Formula  Symmetry  Theory  Valence band edge splitting ΔE_v between spin channels [eV]  Fully spin-polarised energy range at the bottom of the conduction band [eV]
nickel cobalt fluoride Ni3CoF8  C222, #21  r2SCAN+U  0.69  0.01
SmCrO4  I4122  r2SCAN+U  2.15  0.64
CuC6H8O4·2H2O  P-1, #2  r2SCAN+rVV10  0.37  3.08
C18H14CuN8  P-1, #2  r2SCAN+rVV10  0.16  1.00
lead americium iodide PbAm3I8  P3m1, #156  r2SCAN+rVV10  2.38  0.00
magnesium nickel oxide MgNi2O4  I41/amd, #141  r2SCAN+U  1.07  1.49
Bi4B4O14  P-1, #2  DFT-r2SCAN  0.01  2.13
V3SbP4O16  Pm, #6  r2SCAN+U  0.87  1.21
C8H13CuN5O7  P-1, #2  r2SCAN+rVV10  0.07  1.56
Sn2MoF8  P-1  r2SCAN+U+rVV10  0.26  1.05
potassium vanadium chloride K3VCl6  P21/c, #14  r2SCAN+U+rVV10  0.96  1.20
FeYb2SbO7  Imma, #74  r2SCAN+U  0.02  2.28
lithium barium rhodium oxide LiBa3RhO6  C2/c, #15  DFT-r2SCAN  0.33  2.52
Sr3VB3O9  R-3, #148  r2SCAN+U  1.56  1.23
CuMg2Ta2O8  C2/c  r2SCAN+U  0.21  2.38
CsTcS2O8  P-3, #147  DFT-r2SCAN  0.76  1.31